DFT results

formula	case	method	remark	result
LaF3(0001) facet	ligand transfer F* + BF2Cl → Cl* + BF3, which hands Cl to a top La atom (originally bonded to 9 F), 1.33 nm² cell	ωB97M-V//r²SCAN+rVV10	not checked against measurements	relative energy of the most stable bound configuration found, referenced to the separated reactants -2.19 eV; E(separated products) − E(most strongly bound state found) 1.33 eV
HfF4(100)	ligand transfer F* + SiCl(CH3)3 → Cl* + SiF(CH3)3, which hands Cl to a top Hf atom (originally bonded to 6 F), 1.52 nm² cell	rev-vdW-DF2//r²SCAN+rVV10	not checked against measurements	relative energy of the most stable bound configuration found, referenced to the separated reactants -1.19 eV; E(separated products) − E(most strongly bound state found) 1.08 eV
GaF3(01-12) (5-fold-coordinated site)	ligand transfer F* + SiHCl(CH3)2 → Cl* + SiHF(CH3)2, which hands Cl to a top Ga atom (originally bonded to 5 F), 2.01 nm² cell	r²SCAN+rVV10	not checked against measurements	relative energy of the most stable bound configuration found, referenced to the separated reactants -2.05 eV
alpha-AlF3 (01-12), 6-fold coordinated site	ligand transfer F* + BBr3 → Br* + BFBr2, which hands Br to a top Al atom (originally bonded to 6 F), 1.92 nm² cell	r²SCAN+rVV10	not checked against measurements	relative energy of the most stable bound configuration found, referenced to the separated reactants -1.56 eV; E(separated products) − E(most strongly bound state found) 1.24 eV
fluorinated hexagonal wurtzite (P6_3mc) ZnO(10-10) with 11.9 F/nm²	ligand transfer F* + HfCl4 → Cl* + HfFCl3, which hands Cl to a top Zn atom (originally bonded to 4 F and 1 O), 1.34 nm² cell	RPBE//r²SCAN+rVV10	not checked against measurements; the surface is metastable, as it has a lower form	relative energy of the most stable bound configuration found, referenced to the separated reactants -0.93 eV; E(separated products) − E(most strongly bound state found) 0.27 eV
β-ZrF4(100) with one extra ZrF4 unit	ligand transfer F* + BCl3 → Cl* + BFCl2, which hands Cl to the added Zr atom (originally bonded to 6 F), 1.54 nm² cell	r²SCAN+rVV10	not checked against measurements	relative energy of the most stable bound configuration found, referenced to the separated reactants -0.89 eV; E(separated products) − E(most strongly bound state found) 0.55 eV
fluorinated m-HfO2(-111), F areal density 18.3 × 10¹⁴ cm⁻²	ligand transfer F* + Al(CH3)3 → CH3* + AlF(CH3)2, which hands CH3 to a top Hf atom (originally bonded to 5 F and 3 O), 1.31 nm² cell	RPBE//r²SCAN+rVV10	not checked against measurements; the starting site has a lower form; the surface is metastable, as it has a lower form	relative energy of the most stable bound configuration found, referenced to the separated reactants -0.11 eV; E(separated products) − E(most strongly bound state found) 0.50 eV
ScF3(100) (5-fold-coordinated site)	ligand transfer F* + SiHCl(CH3)2 → Cl* + SiHF(CH3)2, which hands Cl to a top Sc atom (originally bonded to 5 F), 1.62 nm² cell	r²SCAN+rVV10	not checked against measurements	relative energy of the most stable bound configuration found, referenced to the separated reactants -1.60 eV; E(separated products) − E(most strongly bound state found) 1.25 eV